Computed values

InGaZnO4 (P2/m), W on In's site next to a vacancy of Ga, Ga and Zn ordered in rows, charge +1, spin 1/2, on the In site with 6 O at a mean 2.19 Å, about C1 symmetry, nucleus: In with 6 O at 2.14 to 2.21 Å, 4.85 Å from the atom with the most spin; DD-PBE0 on HSE06 geometries (remark: not fully relaxed; the isotropic part lacks core polarization); indium-115 isotropic HFC constant: -1.38 MHz; b(¹¹⁵In) (A∥ = a + 2b): 0.13 MHz
bixbyite In2O3 (Ia-3), vacancy of O, charge +1, spin 1/2, about C1 symmetry, nucleus: In with 6 O at 2.17 to 2.28 Å, 3.36 Å from the atom with the most spin; r2SCAN on HSE06 geometries (remark: probably depends on the cell's size; the isotropic part lacks core polarization); indium-115 isotropic HFC constant: 177 MHz; b(¹¹⁵In) (A∥ = a + 2b): 0.51 MHz